{"compound": "zinc-blende GeSi", "space_group": "F-43m", "system": "C on Si's site, ordered model, neutral, 1e20 defects/cm³", "method": "PBEsol (partly with r²SCAN force constants) + T-matrix and Boltzmann transport", "remark": "the same calculation in r2SCAN missed its lab check; the real, disordered material conducts heat much less well", "mean phonon relaxation rate due to defect scattering at 0.5 THz [ns⁻¹]": 0.0022, "mean phonon relaxation rate due to defect scattering at 1 THz [ns⁻¹]": 0.048, "mean phonon relaxation rate due to defect scattering at 1.5 THz [ns⁻¹]": 0.38, "mean phonon relaxation rate due to defect scattering at 2 THz [ns⁻¹]": 2.9, "mean phonon relaxation rate due to defect scattering at 3 THz [ns⁻¹]": 62, "mean phonon relaxation rate due to defect scattering at 4 THz [ns⁻¹]": 73}
{"compound": "bare RuAl(110)", "system": "Zr atom (bonded to 4 N, and to Al of the surface) of intact adsorbed Zr(NMe2)4, coverage 1.00 per nm²", "method": "r²SCAN ΔSCF on r²SCAN+rVV10 geometries", "remark": "its lab check passed, but had no case like this; its calibration, in a metal, may not carry over; less sure for a transition metal in a compound", "Fermi-referenced Zr 3d5/2 XPS binding energy calibrated to a single measured peak [eV]": 180.02}
{"compound": "Si-for-Sc substitution at the Σ3 (112)[1-10] STGB of L1_2 Al3Sc", "system": "energetically preferred site, 1.64 nm² of boundary area per solute atom", "method": "r2SCAN meta-GGA", "distance from the Si solute to the nearest Al atom [Å]": 2.79, "distance from the Si solute to the nearest Sc atom [Å]": 2.80, "net atomic charge of the Si solute (Bader) [e]": -1.44, "Voronoi atomic volume of segregated Si [Å^3]": 18.4}
{"compound": "gaseous RuF3Cl", "system": "name: chlorotrifluororuthenium", "method": "CCSD(T)//ωB97X-D3(BJ)", "remark": "not checked against measurements; a ground state's spin is unsure", "adiabatic ionization energy (AIE) [eV]": 10.91, "EA_vert [eV]": 4.10, "EA (adiabatic) [eV]": 4.58}
{"compound": "clean Rh(111) surface", "system": "O atom (bonded to S, and to Rh of the surface) of intact adsorbed SO2, at a coverage of 1.01/nm²", "method": "PBEsol ΔSCF on r²SCAN+rVV10 geometries", "remark": "not checked against measurements", "O 1s binding energy plus the adsorbate-free surface's work function minus the 1s binding energy of O bonded to S in gaseous SO2 [eV]": -4.33}
{"compound": "ZrHfO4", "space_group": "Pc, No. 7", "system": "(H_i + Y_Zr) complex, polar orthorhombic phase, alternating Hf and Zr (001) layers, charge state 0, C1 symmetry", "method": "HSE06 at r²SCAN's lattice", "hydrogen–oxygen bond distance in the defect center [Å]": 0.969, "H...O separation between the hydrogen of the defect and the closest acceptor it points towards [Å]": 2.07}
{"compound": "hydroxylated monoclinic HfO2(-111), with 2.3 terminal OH and 2.3 bridging OH per nm²", "system": "reaction O-H* + (O)2Hf(NMe2)2* → (O)3Hf(NMe2)* + HNMe2 (later ligand exchange; following O-H* + Hf(NMe2)4 → O-Hf(NMe2)3* + HNMe2 and then O-H* + O-Hf(NMe2)3* → (O)2Hf(NMe2)2* + HNMe2; the grafted Hf is bonded to four O of the surface), 1.31 nm² cell", "method": "r²SCAN+rVV10", "zero-point correction to the activation barrier, from the start of the path [eV]": -0.10}
{"compound": "amorphous In-Ga-Zn-O (In:Ga:Zn = 2:2:1)", "system": "O atom (bonded to 3 In and 1 Ga; 3.96 Å from the defect) at interstitial H (charge -1; as a hydroxyl; nearest metals Zn at 2.5 Å, In at 2.6 Å, In at 2.6 Å, Zn at 2.9 Å and Ga at 3.0 Å)", "method": "HSE06 on r²SCAN geometries", "remark": "such values missed their lab check; a learned potential made the glass; metals trap two of the electrons, and in HSE06 such forms are almost never as stable as charge +1; includes a lasting rearrangement of the glass", "oxygen-17 quadrupolar coupling C_Q [MHz]": 2.73}
{"compound": "alpha-quartz SiO2", "system": "Au_Si center, charge -3, atom: Si with 4 O at 1.60 to 1.66 Å and 1 Au at 2.55 Å, 2.6 Å from the defect", "method": "PBEsol ΔSCF on r²SCAN geometries", "remark": "such values missed their lab check; the frozen core may make Si's shifts 10 to 20% too large", "Si 2p core-electron binding energy shift (ΔCEBE) relative to the pristine lattice [eV]": -3.40}
{"compound": "AlBr2Cl* → AlBrCl* + Br* step on the Al-terminated γ-TiAl(110) slab", "method": "harmonic transition-state theory on optB88-vdW//rev-vdW-DF2", "remark": "the same calculation in rev-vdW-DF2 missed its lab check on barriers", "log10 k_fwd (s⁻¹) at 200 °C": 11.3, "log10 k_fwd (s⁻¹) at 300 °C": 11.5, "log10 k_fwd (s⁻¹) at 400 °C": 11.7, "lg(k_rev/s⁻¹) at 300 °C, site-normalised, unit coverages": 11.7, "log10 γ at 300 °C, γ = reaction probability per gas-surface collision": 0.0}
{"compound": "ZrO2 in the polar orthorhombic Pca2_1 structure doped with Si at 6.25% of cation sites and containing uncompensated O vacancies at 3.12% of O sites", "system": "zero external stress, random alloy modelled by one Zr30Si2O62 SQS", "method": "r²SCAN+rVV10", "mass density ρ [g cm⁻³]": 5.862, "effective IR-active phonon frequency [cm⁻¹]": 304}
{"compound": "Mo(110), with half a layer of O in threefold hollows (2×1)", "system": "Ru atom (in C6H8Ru; bonded to 4 C, and to O and 3 Mo of the surface) of reacted (benzene)(1,3-cyclohexadiene)ruthenium (split into C6H8Ru (on Mo and O) and C6H6 (with no bond to the surface)), coverage 0.89 per nm²", "method": "RPBE ΔSCF on r²SCAN+rVV10 geometries", "remark": "its lab check passed, but had no case like this; its calibration, in a metal, may not carry over; other products may be lower; less sure for a transition metal in a compound", "Fermi-referenced Ru 3d5/2 XPS binding energy calibrated to a single measured peak [eV]": 279.62}